- Si₂Cl₆* → 2 SiCl₃* at the Ni/Si-terminated NiSi(111) surface covered beforehand by 2.6 PF₃ per square nanometre, lateral cell area: 1.16 nm²: r²SCAN+rVV10//rev-vdW-DF2 (remark: the same calculation in rev-vdW-DF2 missed its lab check on clean surfaces' barriers; only an estimate, as no saddle converged; further bonds break past the saddle) intrinsic activation energy of the surface step, from the adsorbed reactant 1.35 eV, ETS − E(gas-phase reactant) 0.82 eV
- m-ZrO₂, Cl_O–Hᵢ, charge -1, spin 1/2, on the O site with 3 Zr at a mean 2.09 Å, about C1 symmetry, nucleus: Zr with 6 O at 2.04 to 2.38 Å, 1 H at 2.11 Å and 1 Cl at 2.73 Å, 3.56 Å from the atom with the most spin: r²SCAN on HSE06 geometries local spin population from Voronoi analysis 0.029 electrons
- CuAl2 (I4/mcm), interstitial F next to a vacancy of Cu, in a hole beside the vacant site: RPBE (remark: not checked against measurements) formation energy relative to that of another arrangement of the same pair -0.10 eV, formation energy above that of the most favorable F site, at the Cu-rich extreme where the formation energy of a native defect falls to zero 1.28 eV, formation energy above that of the most favorable F site, at the Al-rich extreme where the formation energy of a native defect falls to zero 0.52 eV, formation energy relative to the most stable F site, at the midpoint of the chemical potential range 0.90 eV
- CoSi₂ (210) surface (Fm3̄m), fluorite-type structure, 15.4 Å slab relaxed in the 1×1 cell, cleaved between atomic planes 0.59 Å apart, Si-terminated face (opposite face Co-terminated), Si atom 2.26 Å below the outermost atom: DFT-r2SCAN (remark: r2SCAN probably overstates the clean faces' magnetism) out-of-plane displacement Δz from the bulk site (positive outward) 0.00 Å, in-plane displacement from the bulk position 0.05 Å, net Bader charge 0.67 e, nearest Si–Co separation 2.29 Å
- InP, N_P–v_P, charge 0, spin 1/2, about C1 symmetry, nucleus: In with 3 P at 2.58 to 2.66 Å and 1 In at 3.24 Å, 4.24 Å from the atom with the most spin: PBEsol on HSE06 geometries (remark: this charge is never the stable one) local spin population from Voronoi analysis 0.061 electrons
- aqueous [Ba(C2H5O7P2)(H2O)6]⁻, distorted dodecahedral, singlet, ligand bound by 2 phosphoryl O, protonated at alcohol O and phosphoryl O; ligand, in any protonation state: 1-hydroxyethane-1,1-diphosphonate: B3LYP-D4/C-PCM with no outer waters bond length r(O-H) at the H bearing the most positive charge 0.972 Å, ZPE 615.3 kJ/mol, CN_Ba 8
- SrO (Fm3̄m): DFT-r2SCAN QTAIM atomic charge of O surrounded by 6 Sr -1.52 e, QTAIM atomic charge of Sr surrounded by 6 O 1.52 e
- hexagonal GeO₂, N_O–N_O, charge +1, C1 symmetry, local vibrational mode: the highest of 5, mainly a stretch of N-N: DFT-r2SCAN proportion of the vibrational mode's kinetic energy carried by one atom of the defect's nitrogen pair 0.51, modal KE fraction on the other defect N 0.48, vibration angle from the c-axis for one of the two defect N atoms 59 °
- the reaction Si2H6* → 2 SiH3* on Mo(321) precovered with 10.8 F per nm², 1.11 nm² cell: harmonic transition-state theory on RPBE//rev-vdW-DF2 (remark: the layer rearranges into a higher form than its reference, and a lower one may exist; the barrier may be too low, as DFT didn't follow the whole path) log10(k_rev/s⁻¹) at 300 °C, per site at unit coverages 2.6, log10(sr) at 300 °C, with sr the reactive sticking coefficient without blocking by the layer -15.4
- Ge, Cd_Ge defect, most stable configuration of each charge state: DFT-HSE06 formation energy change ΔE_form at the VBM for defect charge -2 and a -1.5% hydrostatic change in cell volume 88 meV, formation energy change ΔE_form at the VBM for defect charge -2 and a +1.5% hydrostatic change in cell volume -88 meV, formation energy relative to the unstrained crystal at -2% biaxial strain in the (001) plane, most stable orientation, defect charge -2, Fermi energy at the valence band edge -60 meV, formation energy relative to the unstrained crystal at +2% biaxial strain in the (001) plane, most stable orientation, defect charge -2, Fermi energy at the valence band edge -521 meV, strain-induced shift in formation energy for the lowest-energy defect orientation, uniaxial stress along [110], -1% strain, q = -2, EF = E_VBM -100 meV, strain-induced shift in formation energy for the lowest-energy defect orientation, uniaxial stress along [110], +1% strain, q = -2, EF = E_VBM -126 meV
- Si3≡C• dangling bond near the SiO₂/4H-SiC polar-face interfaces, model 3, 0.7 Å into the 4H-SiC from interface 2, the C face, (000-1), of 4H-SiC against SiO2, total charge 0, reaction: C• + H2 → C-H + H: DFT-r2SCAN (remark: one path at one site in one model; only H's modes are counted; the same calculation in HSE06 missed its lab check) forward-barrier shift from zero-point motion with hydrogen -0.115 eV, zero-point energy of the transition state minus that of the reactant state, with deuterium -0.081 eV, zero-point energy correction to the reverse barrier for hydrogen -0.090 eV, zero-point contribution to the barrier of the back reaction with deuterium -0.064 eV, reaction ZPE change, products minus reactants, with ¹H -0.025 eV, reaction ZPE change, products minus reactants, with D -0.017 eV
- gaseous Fe(OAc)3, name: tris(acetato)iron: binary-encounter-Bethe (BEB) theory on Hartree-Fock orbitals with an ωB97M-V threshold (remark: not checked against measurements) σ_ion (total, electron impact, 12 eV) 0.132 Å², σ_ion (total, electron impact, 15 eV) 0.964 Å², σ_ion (total, electron impact, 20 eV) 4.61 Å², σ_ion (total, electron impact, 30 eV) 11.8 Å², σ_ion (total, electron impact, 50 eV) 19.1 Å², σ_ion (total, electron impact, 70 eV) 21.6 Å²
- cristobalite-like GeSe₂ (I4̄2d), Sr_Ge defect: G0W0 from r²SCAN + r²SCAN+rVV10 relaxation energies (remark: a charge may not be stable; not converged with the cell's size; not checked against measurements) (2+/1+) thermodynamic transition level above the valence band edge 0.50 eV, (1+/0) thermodynamic transition level above the valence band edge 0.57 eV
- indium gallium oxide (amorphous, 1 In per 2 Ga), O atom (bonded to 1 In and 2 Ga at 1.87 to 2.18 Å), quenched sample no. 5, free of defects: HSE06 on r²SCAN geometries (remark: such values missed their lab check; a learned potential made the glass) oxygen-17 quadrupolar coupling C_Q 5.11 MHz
- unsupported (101) nanosheet comprising 6 cationic layers of t-Hf₀.₅Zr₀.₅O₂ (P42/nmc), indexed on a 3.6 × 3.6 × 5.2 Å cell, Hf and Zr in alternate planes, with 2 H2O taken up on each face, doped with 1 La for Hf and 1 interstitial H per 45 Å² cell, dopants in the second cation layer at the face with the higher vacuum level before doping: r²SCAN+rVV10 (remark: not checked against measurements; sensitive to the arrangement of H) dopant-induced mean bond-vector change of cation layer 1 (layers counted from the face with the higher vacuum level prior to doping) 0.31 Å, dopant-induced mean bond-vector change of cation layer 2 (layers counted from the face with the higher vacuum level prior to doping) 0.36 Å, dopant-induced mean bond-vector change of cation layer 3 (layers counted from the face with the higher vacuum level prior to doping) 0.13 Å, dopant-induced mean bond-vector change of cation layer 4 (layers counted from the face with the higher vacuum level prior to doping) 0.03 Å, dopant-induced mean bond-vector change of cation layer 5 (layers counted from the face with the higher vacuum level prior to doping) 0.01 Å, dopant-induced mean bond-vector change of cation layer 6 (layers counted from the face with the higher vacuum level prior to doping) 0.01 Å
- hydroxylated α-Al₂O₃(0001) surface with 15.3 bridging OH groups per nm², band of the Hf-O stretch of OH bonded to Hf (mixed with the motion of the slab's own bonds; 3 modes per cell) at the reacting site before the step O-H* + O-Hf(OH)3* → (O)2Hf(OH)2* + H2O (earlier: HfCl4 binds at O-H and loses Cl as HCl, then H2O replaces the grafted group's Cl with OH, releasing HCl (three times)), A_cell = 1.4 nm²: rev-vdW-DF2 (remark: not checked against measurements; less sure, as it couples to atoms that were held) infrared intensity per cell for polarization perpendicular to the surface 46 km/mol
- Hf₀.₅Zr₀.₅O₂:(Al,Ta) in the polar Pca2₁ phase, on 6.25% and 6.25% of cation sites respectively, (001)-oriented film at -2% biaxial strain, single Hf₁₄Zr₁₄Al₂Ta₂O₆₄ special quasirandom structure, lowest unconstrained polarization-switching path found for 32 formula units: DFT-PBEsol (remark: not checked against measurements; the path passes a structure below both polar states) ΔEsw (switching barrier) 34.5 meV per formula unit
- Si monovacancy near the interface between Al₂O₃ and Si(001), 0.4 Å into the Si from interface 2, the lower (001) face of Si against Al2O3, at a site bonded to 2 O + 2 Si, Fermi level at the VBM of Si, against Si: HISS (remark: one site in one model; includes a wider rearrangement of the stack; its rebonding leaves an atom further out short of a bond; not converged with the cell's size; not checked against measurements) E_f (q = +2) 3.79 eV
- β-Si₃N₄(0001) with NH₂ and NH coverages of 6.0 and 6.0 nm⁻², band of the C-H stretch of CH2 bonded to C and N (mixed with the symmetric C-H stretch of CH3 bonded to N; the lower in wavenumber of 2 such; 2 modes per cell) at the reacting site before the step N-Hf(NH2)(NEtMe)2* + NH3 → N-Hf(NH2)2(NEtMe)* + HNEtMe (earlier: Hf(NEtMe)4 binds at N-H and loses NEtMe as HNEtMe, then NH3 replaces the grafted group's NEtMe with NH2, releasing HNEtMe), A_cell = 1.5 nm²: r²SCAN+rVV10 (remark: such values missed their lab check in r2SCAN+rVV10) lowest harmonic frequency in the band 2904 1/cm, ω_harm (highest mode of the band) 2912 1/cm
- 4H-SiC (P6₃mc), Siᵢ defect, 4H polytype, charge +1, spin 1/2, about C1 symmetry, nucleus: C with 4 Si at 1.82 to 1.89 Å, 3.71 Å from the atom with the most spin: DFT-HSE06 (remark: this charge is never the stable one; probably depends on the cell's size; sensitive to the k-mesh) principal ¹³C hyperfine coupling constant of smallest magnitude 42.2 MHz, intermediate-magnitude principal value of the ¹³C hyperfine tensor 42.6 MHz, A(¹³C) principal value (largest in magnitude) 43.6 MHz, core contribution to A_iso(¹³C) 1.80 MHz
- a 2-atom Al cluster on bare RuAl(110), lowest flat-lying form: DFT-PBEsol shortest Al-Al internuclear distance in the cluster 3.07 Å, shortest interatomic distance to Ru in the surface 2.37 Å, Bader net charge on the supported cluster (positive = electron-deficient) 1.99 e, net spin magnetisation of the cluster by Hirshfeld partitioning 0.0 Bohr magnetons, metal–support adhesion energy of the whole cluster, with the free cluster held in its adsorbed shape (positive if bound) 7.57 eV
- single Ga atom on freestanding monolayer 1H-WSe₂ with one W and three adjacent Se atoms removed from the upper face, at the top of the penetration barrier: r²SCAN+rVV10 E_def(sheet) 0.36 eV
- fluorinated m-HfO₂(1̄11) with 18.3 F/nm², reaction Hf(NMe2)3* + F* + Ga(NMe2)3(g) → Hf(NMe2)4* + GaF(NMe2)2(g) at a top Hf atom (originally bonded to 6 F; already out on the surface, 6.3 Å from its lattice site), restructured surface, 1.31 nm² supercell: rev-vdW-DF2//r²SCAN+rVV10 (remark: not checked against measurements; includes a rearrangement of the surface; the surface has many rebuilt forms, and lower ones may exist; the surface is metastable, as it has a lower form) reaction energy of ligand uptake 0.28 eV
- I elimination from adsorbed cyclo[CH(SiI₃)CHCHCHCH] to adsorbed cyclo[CH(SiI₂)CHCHCHCH] plus adsorbed I on the Si-terminated Mo₅Si₃(110) surface: optB88-vdW//rev-vdW-DF2 (remark: not checked against measurements) energy change of the surface reaction, each species adsorbed on its own -1.81 eV
- the gas-phase protolysis W(CH3)4(NH2)2 + NH3 → W(CH3)3(NH2)3 + CH4: PBE0-D3(BJ)//ωB97X-D3(BJ) (remark: the same calculation in ωB97M-V missed its lab check on activation energies) Δ‡H at 298 K (singlet PES, referenced to separated reactants) 54.6 kJ/mol
- WC (P6̄m2), vacancy-assisted Os migration, substitutional on the C site, paired with a C vacancy, chemical potentials limited by the elemental phases or spontaneous vacancy formation, competing compounds neglected: RPBE on r²SCAN geometries (remark: the same calculation in r2SCAN missed its lab check; an upper bound; diffusion in real samples may be far faster) W-rich activation energy for diffusion via equilibrium vacancies 4.24 eV, C-rich activation energy for diffusion via equilibrium vacancies 4.65 eV
- InAl7N8 (Cm), Pb on Al's site, an ordered alloy, on the 2a site with 4 N neighbours at a mean 1.91 Å: DFT-HSE06 (remark: spin-orbit coupling matters here, and is left out; a charge may not be stable; the host's gap may be too narrow; this method missed its lab check) (1+/0) thermodynamic transition level above the valence band edge 3.02 eV, (1+/0) thermodynamic transition level below the conduction band edge 1.52 eV, (0/1−) thermodynamic transition level above the valence band edge 3.22 eV, (0/1−) thermodynamic transition level below the conduction band edge 1.32 eV
- perovskite CaTiO3 with 3 Nd for Ca and 3 Al for Ti in 8 formula units, one quasi-random cell, stress-free, space group P1: DFT-PBEsol (remark: not checked against measurements) ω_min of the optical phonons at Γ (40-atom cell, nonanalytic term excluded) 81 1/cm, frequency of the highest zone-center optical mode (40 atoms per cell, no LO/TO splitting) 795 1/cm
- rocksalt MgO with 2 Mg replaced by Be in a supercell of 16 formula units, one quasi-random cell, (001) film clamped to the lattice of VN, space group P1, pseudocubic axes a ≤ b: r²SCAN+rVV10 (remark: this method missed its lab check; r2SCAN+rVV10 missed a lab check of how strain shifts anatase's soft mode) soft-mode frequency (E ∥ b) 407 1/cm, ratio of the soft-mode dielectric strength to the ionic permittivity along a 0.15, soft-mode dielectric strength normalised to the sum over all polar phonons (E ∥ b) 0.25, fraction of the c-axis ionic permittivity due to the soft mode 0.16
- amorphous indium gallium zinc oxide with an atomic ratio of In:Ga:Zn = 3:2:1, In atom (bonded to 6 O at 2.13 to 2.40 Å), quenched sample no. 7, free of defects: DFT-r2SCAN (remark: such values missed their lab check, which had only other elements; a learned potential made the glass) ¹¹⁵In C_Q 120 MHz, η (EFG) 0.89
- gallium zinc oxide (amorphous, 5 Ga per 1 Zn), O atom (of a hydroxyl; neighbours Ga at 1.91 Å (which has 5 O), Ga at 1.95 Å (3 O); H at 1.007 Å; 1.01 Å from the defect) at interstitial H (charge -1; as a hydroxyl; nearest metals Ga at 2.4 Å, Ga at 2.5 Å, Ga at 2.6 Å, Ga at 2.6 Å and Ga at 2.9 Å): DFT-r2SCAN (remark: such values missed their lab check; a learned potential made the glass; metals trap two of the electrons; includes a lasting rearrangement of the glass) oxygen-17 quadrupolar coupling C_Q 6.84 MHz, η (EFG) 0.26
- amorphous In-Ga oxide (In:Ga = 1:5), Ga atom (neighbours O at 1.90, 1.91, 1.97, 2.00 and 2.03 Å; H at 2.02 Å; nearest metal Ga at 2.81 Å; 1.86 Å from the defect) at an O vacancy holding one H (charge 0; as H on metal; the missing O was bonded to 3 Ga; nearest metals Ga at 1.9 Å, Ga at 1.9 Å, Ga at 2.5 Å, Ga at 3.3 Å and Ga at 3.5 Å): HSE06 on r²SCAN geometries (remark: not checked against measurements; a learned potential made the glass; this method's Ga and In couplings were 30 to 70% too small in two measured radicals; the isotropic part lacks core polarization; this form is never the stable one in HSE06) A_iso(⁶⁹Ga) 77.1 MHz, principal value of A(⁶⁹Ga) with the smallest magnitude 73.3 MHz, ⁶⁹Ga hyperfine coupling Ayy (intermediate-magnitude principal value) 73.5 MHz, principal ⁶⁹Ga HFCC (largest in magnitude) 84.4 MHz